When SiCl4 adsorbed on Ge(100)-(2×1) with one OH and one H per dimer, all OH on the same side of the row (coverage 0.78 per nm², reacted: split into SiOHCl3 (with OH from the surface, unbound) and Cl (on Ge), 1 Si-Cl bond opened) is calculated with RPBE-D3//r²SCAN+rVV10 (remark: not checked against measurements; other products may be lower), the reactive adsorption energy E_ads vs. gas-phase adsorbate (more negative = stronger binding) is -1.40 eV.

When a-InGaZnO4 + 1 H2O (incorporated molecularly or as 2 OH) (at a site beside a void where it rests at charge 0 as two hydroxyls, with O bonded to Ga at 1.96 Å, Zn at 2.12 Å, In at 2.40 Å, and O bonded to Ga at 1.98 Å, Zn at 1.99 Å, Fermi level at the conduction band minimum, against water vapour) is calculated with HISS (remark: a learned potential made the glass; not checked against measurements, and a related check on crystals missed; without dispersion; one site in one model), the E_form, charge state 0 is -0.97 eV.

We ran r²SCAN on r²SCAN+rVV10 geometries on a surface Ru atom (bonded to H and 9 Ru; level with the adsorbate-free surface's top heavy atom; one of 3 alike) beside adsorbed atomic H on bare Ru(0001) (coverage 0.99 per nm²) and found that its Ru Bader charge (ground state) is 0.02 e and its final-state partial charge on Ru from Bader analysis, including the charge of the core hole is -0.26 e.

When polar orthorhombic (Pca21) HfO2 with Gd on 6.25% of the cation sites and compensating vacancies on 1.56% of the O sites (stress-free, one quasi-random Hf30Gd2O63 cell, uniform polarization reversal with oxygen crossing the cation planes, through Pbcm) is calculated with DFT (r2SCAN) (remark: not checked against measurements), the polarization reversal barrier is 171.5 meV per formula unit, the ΔE(reversed − initial), same dopant site occupancy is 3.9 meV per formula unit and the spontaneous polarisation along c, taken as half the switched charge is 68.2 μC/cm2.

When the aqueous half-reaction [VF3(H2O)3] + e⁻ ⇌ [VF3(H2O)3]⁻ is calculated with ωB97M-V/SMD//B3LYP-D4 with no outer waters and a literature proton hydration energy (remark: this method missed its lab check; the method's mean absolute error on like measurements is 0.49 V), the standard reduction potential vs. SHE is -1.34 V.

We ran rev-vdW-DF2 on the dissociation of adsorbed PF2 into adsorbed PF and F on the Al/Rh-terminated RhAl(110) surface (remark: the saddle has no imaginary mode on a rigid slab) and found that its TS F···P distance (bond cleavage) is 2.68 Å, its Bader charge on the adsorbate in the transition state (net) is -1.02 e and its zero-point energy correction to the forward activation energy is -0.04 eV.

We ran HSE06-D3(BJ)//r²SCAN+rVV10 on the reaction toluidine → C7H8N* + H* (by N-H scission, opening one of the surface's Si-O bonds; toluidine = p-toluidine) on SiOCH, modeled as methylated amorphous SiO2 with 2.8 Si-CH3 and 1.4 OH per nm² (1.45 nm² cell) (remark: r2SCAN+rVV10 missed its lab check on barriers; one patch of a glass that a learned potential made; the slab may have a lower form) and found that its activation barrier relative to the adsorbed state is 1.90 eV and its TS energy relative to separated reactants is 0.74 eV.

When the reaction Mo(CO)6 → Mo(CO)5* + CO at a full inhibitor layer of butylamine (bound by BuNH2 + OH* → C4H10N* + H2O; 3.6 per nm²), less one molecule per cell, on amorphous Al2O3 with 7.2 OH per nm² (1.11 nm² cell, gas at 10 Pa) is calculated with transition-state theory on r²SCAN+rVV10 (remark: not checked against measurements; an unconfirmed saddle; one patch of a glass that a learned potential made; the slab has a lower form; with estimated vibrations), the Arrhenius parameter Ea for the rate constant from the adsorbed state at 250 °C is 1.08 eV, the base-10 logarithm of the Arrhenius A factor for reaction from the adsorbed precursor state in s⁻¹ at 250 °C is 12.4, the lg(k/s⁻¹) for the reaction starting from the adsorbed state, 250 °C is 2.0, the decadic logarithm of the reverse reaction rate constant, k in s⁻¹, at 250 °C is 12.3 and the log10 of the reaction probability at 250 °C is -9.2.